Crystal, Space group, System, Method, Electrons' deformation potential [eV]
ZnSiSb2, I-42d, "temperature: 600, bands: hse06, carriers: electrons, doping: 19", "strained cells' levels (r2SCAN, without spin-orbit coupling)", 3.5
cubic Ag3Ge5P6, I-43m, "temperature: 900, bands: hse06, carriers: electrons, doping: 19", "strained cells' levels (r2SCAN, without spin-orbit coupling)", 1.8
tetragonal CdCu2O4, I41/a, "temperature: 900, bands: hse06, carriers: electrons, doping: 19", "strained cells' levels (r2SCAN, without spin-orbit coupling)", 1.5
TlScSe2, P63/mmc, "temperature: 900, bands: hse06, carriers: electrons, doping: 19", "strained cells' levels (r2SCAN, without spin-orbit coupling)", 2.0
HgCd3Sb3As2P3, P1, -, "strained cells' levels (r2SCAN, without spin-orbit coupling)", 2.2
tetragonal As4Ba2Si, I-42d, "temperature: 300, bands: hse06, carriers: electrons, doping: 19", "strained cells' levels (r2SCAN, without spin-orbit coupling)", 1.5
zinc-blende BePo, -, "temperature: 600, bands: hse06, carriers: electrons, doping: 19", "strained cells' levels (r2SCAN, without spin-orbit coupling)", 2.2
monoclinic As3PSn2Zn2, C2, -, "strained cells' levels (r2SCAN, without spin-orbit coupling)", 6.6
orthorhombic S2SeSn3, Pnma, "temperature: 900, bands: hse06, carriers: electrons, doping: 19", "strained cells' levels (r2SCAN, without spin-orbit coupling)", 1.6
monoclinic Bi3LaSr3, Cc, -, "strained cells' levels (r2SCAN, without spin-orbit coupling)", 2.0
tetragonal AsCdSb3Zn, P41, "temperature: 600, bands: hse06, carriers: electrons, doping: 19", "strained cells' levels (r2SCAN, without spin-orbit coupling)", 1.4
tetragonal Ra2Sb4Si, I-42d, "temperature: 300, bands: hse06, carriers: electrons, doping: 19", "strained cells' levels (r2SCAN, without spin-orbit coupling)", 1.5
tetragonal Cd2Hg2Te5Zn, I-4m2, -, "strained cells' levels (r2SCAN, without spin-orbit coupling)", 5.6
monoclinic Bi4Pb7Se13, C2/m, -, "strained cells' levels (r2SCAN, without spin-orbit coupling)", 3.6
monoclinic AgAuSe3Si, Cc, -, "strained cells' levels (r2SCAN, without spin-orbit coupling)", 3.0
AlSb, F-43m, "temperature: 300, bands: hse06, carriers: electrons, doping: 19", "strained cells' levels (r2SCAN, without spin-orbit coupling)", 2.3
BiThNSe2, P4/nmm, "temperature: 600, bands: hse06, carriers: electrons, doping: 19", "strained cells' levels (r2SCAN, without spin-orbit coupling)", 4.3
hexagonal At2Zr, P63/mmc, "temperature: 600, bands: hse06, carriers: electrons, doping: 19", "strained cells' levels (r2SCAN, without spin-orbit coupling)", 1.8
orthorhombic CsSb3Sn3, Pnma, "temperature: 900, bands: hse06, carriers: electrons, doping: 19", "strained cells' levels (r2SCAN, without spin-orbit coupling)", 2.1
orthorhombic AgB2CuSe4, P2221, "temperature: 900, bands: hse06, carriers: electrons, doping: 19", "strained cells' levels (r2SCAN, without spin-orbit coupling)", 1.9
tetragonal Cd2GeTe4, I-4, "temperature: 600, bands: hse06, carriers: electrons, doping: 19", "strained cells' levels (r2SCAN, without spin-orbit coupling)", 2.9
tetragonal Ga4Sb2SnTe, I-42m, -, "strained cells' levels (r2SCAN, without spin-orbit coupling)", 8.1
monoclinic As2S2Se, P21/c, -, "strained cells' levels (r2SCAN, without spin-orbit coupling)", 1.4
Cu2CdSiTe2S2, C2, -, "strained cells' levels (r2SCAN, without spin-orbit coupling)", 6.0